Calculated properties

PBEsol on r2SCAN+rVV10 geometries run on anatase TiO2 with 1 La for Ti and 1 V for Ti in 16 formula units, lowest arrangement found, stress-free, space group P1, the ideal anatase cell's axes a ≤ b (remark: not checked against measurements) finished: avg. Ti Born effective charge (BEC, aa component) = 6.28 e, avg. Ti Born effective charge (BEC, bb component) = 6.15 e, average c-axis Born charge of titanium = 5.54 e, avg. V Born effective charge (BEC, aa component) = 6.91 e, avg. V Born effective charge (BEC, bb component) = 5.45 e, average c-axis Born charge of vanadium = 6.29 e
PBEsol on r2SCAN+rVV10 geometries run on anatase TiO2 with 1 Ga for Ti and 1 Sb for Ti in 16 formula units, lowest arrangement found, stress-free, space group Pm, the ideal anatase cell's axes a ≤ b (remark: not checked against measurements) finished: avg. Ti Born effective charge (BEC, aa component) = 6.32 e, avg. Ti Born effective charge (BEC, bb component) = 6.28 e, average c-axis Born charge of titanium = 5.57 e, avg. Sb Born effective charge (BEC, aa component) = 5.75 e, avg. Sb Born effective charge (BEC, bb component) = 5.87 e, average c-axis Born charge of antimony = 5.09 e